First-principles data

Q: What does HSE06-D3(BJ)//r2SCAN+rVV10 give for the reaction O-H* + O-Al(OH)2* → (O)2Al(OH)* + H2O (condensation; following O-H* + AlMe3 → O-AlMe2* + CH4 and then O-AlMe2* + H2O → O-AlMe(OH)* + CH4 and then O-AlMe(OH)* + H2O → O-Al(OH)2* + CH4; the grafted Al is bonded to one O and one OH of the surface) on amorphous SiO2 with a surface OH density of 4.1 nm⁻² (1.45 nm² cell) (remark: one patch of a glass that a learned potential made)?
A: The slab LUMO energy relative to vacuum after the reaction step (any gaseous product removed) is -1.89 eV.